Simulation summary

Crystal, Space group, Theory, Remark, Compression modulus [GPa]
Nb12Al5SiC6, P-62m, MACE-MPA-0 (machine-learned potential), -, 167
Ni6CuAgSnPb11, Pm, SevenNet-0 (machine-learned potential), -, 67
PtIn, Pm-3m, DFT-r2SCAN, -, 160
PtSbSe, P3m1, DFT-PBEsol, -, 70
ordered In0.5Ga0.5Se, P4/mmm, DFT-PBEsol, -, 62
Cd5ZnS4Te2, Pmm2, PET-OMat-S (machine-learned potential), -, 47
NiTa2F12, P-1, rVV10, -, 23
cubic Mn2FeGa, -, MACE-MPA-0 (machine-learned potential), -, 147
SrAlGaS4, I222, DFT-HSE06, -, 37
Ag3Au5Sn, Imm2, PET-OMAD-S (machine-learned potential), -, 125
Na3Sr2CaSb2Bi, Amm2, DFT-PBEsol, -, 31
CaRhSiN, P4/nmm, DFT-PBEsol, -, 127
Ni2GaS3, Cc, MACE-MPA-0 (machine-learned potential), -, 79
PtZn, Pmmn, DFT-PBEsol, -, 186
KLiCd3O4, Cm, SevenNet-0 (machine-learned potential), -, 60
Mn2CoZn, F-43m, DFT-PBEsol, doubtful, 160